Task: estimate the HSE06 result for Ag2Ni2TeO6 (C2/m) (remark: doubtful).
Answer: calculated band gap 1.29 eV

Q: What does BLYP give for Mn4N (Pm-3m) (remark: doubtful)?
A: The calculated band gap is 0.00 eV.

Task: estimate the PBEsol result for Al8 Cu1 (I4/mmm) (+1% biaxial strain in the (001) plane).
Answer: density of electronic states g(E) within roughly 0.2 eV on either side of the Fermi level 0.337 states/eV per atom, strain energy 1.940 meV/atom and mean in-plane stress σ$_{∥}$ (positive = tensile) 1.950 GPa

Q: What does r2SCAN give for monoclinic wolframite ScNbO$_{4}$?
A: The ρ$_{calc}$ is 4.781 g/cc, the average nearest-neighbour interatomic distance is 1.944 Å, the lattice constant a is 4.828 Å, the b-axis lattice constant is 5.695 Å, the c is 5.101 Å and the conventional-cell β is 91.13 °.

Q: What does PBEsol give for Hf1 O10 V2 W1 (P4)?
A: The median optical transition energy is 5.235 eV.

Q: What does PBEsol give for Au1 Ba5 Zn4 (P4/mmm) (+1.5% uniaxial strain along [100]) (remark: doubtful)?
A: The strain energy is 0.816 meV/atom.

Q: What does r2SCAN give for Zn2HfSiO6 (R3)?
A: The E$_{f}$ is -2.60 eV/atom.

Task: estimate the MACE-MPA-0 (machine-learned potential) result for B4 La2 Ni4 Rh1 (Fmmm) (remark: doubtful: it relaxed to a cell whose proportions differ from the given one's by over 8%).
Answer: cell volume per atom 13.0 Å^3/atom

Q: What does GW (G0W0@r2SCAN) give for Ca1 Ni1 O3 (P6$_{3}$mc)?
A: The calculated band gap is 3.06 eV.

Task: estimate the r2SCAN-L result for Hf1 Pd2 Se6 (C2/m) (-2% biaxial strain in the (010) plane).
Answer: density of electronic states g(E) within roughly 0.2 eV on either side of the Fermi level 0.138 states/eV per atom

Task: estimate the rVV10 result for C$_{24}$H$_{20}$O$_{4}$ (P2$_{1}$/c) (at 2 GPa) (remark: without LO-TO splitting).
Answer: highest phonon wavenumber at q = 0 (without LO–TO splitting) 3183 cm-1

Q: What does PBEsol+DMFT give for Cr3 Hf2 N6 Zr1 (P-62m) (on the lattice of Hf2ZrMo3N6)?
A: The largest local d moment surviving at long times in the paramagnet is 0.763 Bohr magnetons, the largest instantaneous d-shell magnetic moment is 2.099 Bohr magnetons and the QP mass enhancement is 1.675.